| crystal | space group | system | functional | remark | result |
|---|---|---|---|---|---|
| MgZnSe2 | Pmn21 | on the lattice of MgCdSe2 | DFT (r2SCAN) | without LO-TO splitting | highest-frequency Γ mode without LO–TO splitting 260 cm-1 |
| NbIrSn | F-43m | - | optB88-vdW | - | formation enthalpy -0.47 eV/atom |
| BaPdZn2 | R-3m | +3.6% biaxial strain in the (0001) plane | DFT (LDA) | - | volume per atom 23.5 Å3/atom |
| CaPt3P | P4mm | - | DFT (PBEsol) | - | lowest Γ-point phonon frequency excluding acoustic modes (imaginary reported as negative) 82.88 cm-1; ρab (phonon-limited, 300 K) 33.43 μΩ·cm; c-axis ρe-ph at 300 K 15.26 μΩ·cm; λ 0.617; electron mean free path at 300 K 6.295 nm |
| SrMgPtSi2 | F222, orthorhombic | - | DFT (r2SCAN) | - | a-axis lattice constant 5.986 Å; cell length b 5.991 Å; lattice parameter c 10.78 Å; density 6.238 g/cm^3; average nearest-neighbor distance 2.645 Å; mean bond length at the Pt site for 4-fold coordination 2.590 Å |
| antiperovskite Ca3AuN | - | under uniaxial strain of +2.4% in the [001] direction | HSE12s | - | lowest Γ-point phonon frequency excluding acoustic modes (imaginary reported as negative) 65.49 cm-1 |
| SrCaCdTeO6 | Cm, monoclinic | - | hybrid DFT (HSE06) | - | computed Eg^dir 3.648 eV; hole effective mass mh* harmonically averaged over directions 1.218 m₀ |
| ZrTi2CuO | I4/mcm, tetragonal | - | DFT (PBEsol) | without LO-TO splitting | highest-frequency Γ mode without LO–TO splitting 600 cm-1 |
| Au3Cu5 | Cmmm, orthorhombic | biaxial ε∥ = -1.2%, (001) plane | MACE-MPA-0 (machine-learned potential) | - | strain energy per atom 1.639 meV per atom; average in-plane stress (tensile positive) -1.572 GPa |
| NbZnPt2 | P4/mmm, tetragonal | - | hybrid DFT (HSE06) | - | average DOS within approximately ±0.2 eV of the Fermi level 0.424 states/eV per atom; mean Fermi velocity ⟨vF⟩ 4.813 10⁵ m/s |
| NaAgZnSiTe4 | I-4, tetragonal | - | hybrid DFT (HSE06) | doubtful: the cell and its end members may not have kept one structure | energy of mixing ΔE_mix (reference states: Na2ZnSiTe4 and Ag2ZnSiTe4, both in space group I-4) 1.999 meV per atom |
| AuSCl | P-1 | - | HSE06+D3(BJ) | - | formation enthalpy -0.21 eV/atom |
| Y4As3N | Pm-3m, cubic | - | DFT (PBEsol) | - | G_Hill 63.71 GPa; Hill-averaged Young's modulus 155.2 GPa; highest zone-center phonon frequency of the computed cell 246.0 cm-1; VRH Poisson's ratio 0.218; longitudinal wave velocity of the polycrystalline aggregate 5.567 km/s; polycrystalline shear wave velocity 3.342 km/s |
| Sc4SnSiO4 | Cmmm, orthorhombic | - | r²SCAN+rVV10 | - | volume per atom 16.2 Å3/atom |
| NiAsTe | P3m1, trigonal | - | rVV10 | - | bulk elastic modulus 53 GPa |
| Cd4SeTe3 | Pm | -1.5% biaxial strain in the (001) plane | hybrid DFT (HSE06) | - | computed Eg^dir 1.295 eV; strain energy per atom 3.050 meV per atom; average in-plane stress (tensile positive) -0.967 GPa |
| Sr2OI2 | Ibam, orthorhombic | biaxial ε∥ = -1%, (100) plane | hybrid DFT (HSE06) | - | computed Eg^dir 4.458 eV |
| ZrAuCu4 | F-43m, cubic | - | hybrid DFT (HSE06) | - | lowest Γ-point phonon frequency excluding acoustic modes (imaginary reported as negative) 103.4 cm-1 |
| Mo6B3C | Amm2, orthorhombic | biaxial ε∥ = -1%, (001) plane | DFT (r2SCAN) | - | a-axis lattice constant 3.101 Å; cell length b 8.344 Å; lattice parameter c 8.634 Å; density 9.219 g/cm^3; average nearest-neighbor distance 2.222 Å; smallest first-neighbour distance of carbon 2.172 Å |
| Zr2As2O | C2/m, monoclinic | - | DFT (r2SCAN) | - | avg. 1NN shell distance (As site) 2.737 Å |
| Mg2CdHgTe4 | P3m1 | +2% biaxial strain in the (0001) plane | SevenNet-l3i5+D3(BJ) (machine-learned potential) | - | lowest Γ-point phonon frequency excluding acoustic modes (imaginary reported as negative) 19.04 cm-1 |
| Zr2In | P63/mmc | - | DFT (PBEsol) | - | average DOS within approximately ±0.2 eV of the Fermi level 1.083 states/eV per atom; G_Hill 50.85 GPa; Hill-averaged Young's modulus 131.9 GPa; C11 182.2 GPa; C12 97.09 GPa; C13 51.59 GPa |
| CaScLiS3 | C2/m, monoclinic | - | DFT (r2SCAN) | - | density 2.680 g/cm^3; average nearest-neighbor distance 2.563 Å; a-axis lattice constant 16.14 Å; cell length b 3.745 Å; lattice parameter c 7.962 Å; β (conventional cell) 104.2 deg |
| Co3Al2B2 | Cmmm, orthorhombic | - | hybrid DFT (HSE06) | - | volume per atom 9.4 Å3/atom |